Calculations on silver barium strontium selenide (Ag2Ba7Sr2Se8) [R-3m, no. 166] with PBE yield a ΔE_f of -1.78 eV/atom.
Calculations on Ta2VGeC [Cmcm, no. 63] with r2SCAN yield a ΔE_f of -0.56 eV/atom.
Calculations on Tl4Ge2Te5 [P-1, no. 2] with r2SCAN+rVV10 yield a ΔE_f of -0.24 eV/atom.
Calculations on MgCoO2 [C2/c] with r2SCAN+U yield a ΔE_f of -2.14 eV/atom.
Calculations on lithium silver antimonide (LiAg2Sb) [Fm-3m, no. 225] with PBE yield a ΔE_f of -0.21 eV/atom.
With r2SCAN, we obtain for europium iron oxide (EuFeO2) [P4/mmm, no. 123] a ΔE_f of -2.28 eV/atom.
Calculations on U2TaC3 [P63/mmc] with r2SCAN yield a ΔE_f of -0.38 eV/atom.
Calculations on the Co-Al compound Co2Al5 [P6_3/mmc, no. 194] with r2SCAN yield a ΔE_f of -0.41 eV/atom. Measurements on it find a formation enthalpy of -70 kcal/mol (298 K).
With r2SCAN+rVV10, we obtain for TaNbH2Se4 [P-6m2, no. 187] a ΔE_f of -0.87 eV/atom.
Calculations on lanthanum magnesium silicide (LaMgSi) [Pnma, no. 62] with r2SCAN yield a ΔE_f of -0.57 eV/atom.
Calculations on Ca2Hf3Sb2O13 [P-1, no. 2] (no spin) with r2SCAN yield a ΔE_f of -2.90 eV/atom.
With r2SCAN+rVV10, we obtain for lead aluminum fluoride (PbAlF5) [C2/m, no. 12] a ΔE_f of -3.31 eV/atom.
With r2SCAN, we obtain for the Cs-In-Sn compound Cs3InSn5 [I4mm, no. 107] a ΔE_f of -0.26 eV/atom.
With PBE, we obtain for the Li-Zn-Al compound Li12Zn5Al3 [R3m, no. 160] a ΔE_f of -0.19 eV/atom.
With r2SCAN, we obtain for sodium zinc sulfide (Na6ZnS4) [P6_3mc, no. 186] a ΔE_f of -1.25 eV/atom.
Calculations on ZrAs2 [Pnma] with PBE yield a ΔE_f of -0.86 eV/atom.
With r2SCAN+U, we obtain for rubidium manganese chloride (Rb4Mn3Cl12) [Im-3m, no. 229] a ΔE_f of -1.79 eV/atom.
With r2SCAN+D4, we obtain for Ga2SiBr6 [P-1] a ΔE_f of -0.76 eV/atom.
Calculations on sodium silver hydride (NaAgH2) [C2/c, no. 15] with r2SCAN yield a ΔE_f of 0.00 eV/atom.
Calculations on ScHBr2 [P6_3/mmc, no. 194] with r2SCAN+rVV10 yield a ΔE_f of -1.53 eV/atom.
With r2SCAN, we obtain for the Y-Pt-Ga compound YPtGa2 [Cmcm, no. 63] (no spin) a ΔE_f of -1.01 eV/atom.
With r2SCAN, we obtain for BaInGa [P63mc] a ΔE_f of -0.54 eV/atom.
With r2SCAN+U, we obtain for Au2AlCrO4 [R-3m] a ΔE_f of -1.86 eV/atom.
With r2SCAN+rVV10, we obtain for sodium silver telluride (Na3Ag4Te4) [P4mm, no. 99] a ΔE_f of -0.50 eV/atom.